DFT results

Q: What does DFT-PBEsol give for Pb₂TaSnO₆ in P4/mmm (in the unit cell of Ca₂TaSnO₆)?
A: The electronic DOS in a window of about ±0.2 eV centered on the Fermi energy is 0.399 states/eV per atom.

Q: What does DFT-r2SCAN give for Pb₂TiRuO₆ in Pmm2 (remark: doubtful: the k-mesh, or the interpolation on it, may be too coarse)?
A: The electronic DOS in a window of about ±0.2 eV centered on the Fermi energy is 0.136 states/eV per atom and the spin polarization near E_F is -81.37 %.

Q: What does DFT-PBEsol give for ZrW₃TiC₅ in R3m ((0001)-plane biaxial strain: +1.2%)?
A: The electronic DOS in a window of about ±0.2 eV centered on the Fermi energy is 0.413 states/eV per atom and the ⟨σ_∥⟩ (tension positive) is 6.248 GPa.

Q: What does r2SCAN+rVV10 give for La2NiGaSb4 in P-4m2?
A: The electronic DOS in a window of about ±0.2 eV centered on the Fermi energy is 0.366 states/eV per atom.